r2SCAN run on normal As-As bond close to the interface between Al2O3 and the As-terminated In0.5Ga0.5As(001) surface, 1.2 Å into the In0.5Ga0.5As from interface 2, the lower As-terminated (001) face of In0.5Ga0.5As against Al2O3, total charge 0, reaction: As-As + H2 → As-H + H-As (remark: one path at one site in one model; a higher saddle may be missing; more than one step, with one saddle converged; not checked against measurements) finished: forward barrier = 0.87 eV, reverse barrier = 0.95 eV
HSE06 on r²SCAN geometries run on amorphous phase of In-Ga-Zn-O with 3:1:2 cation stoichiometry, Zn atom (bonded to 4 O; 2.82 Å from the defect) at interstitial H (charge -1; as H on metal; nearest metals In at 1.8 Å, Zn at 1.8 Å, In at 2.8 Å, Zn at 2.8 Å and Zn at 3.0 Å) (remark: such values missed their lab check; a learned potential made the glass; usually not the lowest form at this charge; includes a lasting rearrangement of the glass) finished: quadrupole coupling C_Q of ⁶⁷Zn = -17.3 MHz
r2SCAN run on 4H-SiC (space group P63mc, #186), F-for-C substitution (FC), at the k site of the C sublattice, magnetization 1 μB (charge state 0) and 0 μB (charge state -1), metastable geometry in charge state -1 (remark: one charge would lose its carrier to a band) finished: mass-weighted displacement ΔQ between the charge states (0/-1) = 1.18 amu^½ Å, largest displacement of an atom between the charge states (0/-1) = 0.17 Å
LAK on r²SCAN geometries run on a-InGaZnO4 at a low density of 5.53 g/cm³, Ga atom (bonded to 4 O; 2.50 Å from the defect) at interstitial H (charge -1; as a hydroxyl; nearest metals In at 2.5 Å, Ga at 2.5 Å, Ga at 2.6 Å, Zn at 2.6 Å and In at 3.1 Å) (remark: such values missed their lab check; a learned potential made the glass; metals trap two of the electrons, and in HSE06 such forms are almost never as stable as charge +1; includes a lasting rearrangement of the glass; the sign means little, as η is near 1) finished: quadrupole coupling C_Q of ⁷¹Ga = 23.6 MHz